Computed values

InP (indium phosphide) (F-43m), shear plane (111), shear direction [11-2], isotropic tension held at 2 GPa, remaining stresses relaxed, with the hydrostatically expanded crystal as the stress and strain reference by r2SCAN → interatomic distance of the most elongated In-P neighbor pair at 17.5% applied shear strain 2.607 Å, interatomic distance of the most elongated In-P neighbor pair at 21% applied shear strain 2.615 Å, interatomic distance of the most elongated In-P neighbor pair at 24.5% applied shear strain 2.625 Å, interatomic distance of the most elongated In-P neighbor pair at 28% applied shear strain 2.635 Å, interatomic distance of the most elongated In-P neighbor pair at 31.5% applied shear strain 2.647 Å, interatomic distance of the most elongated In-P neighbor pair at 35% applied shear strain 2.659 Å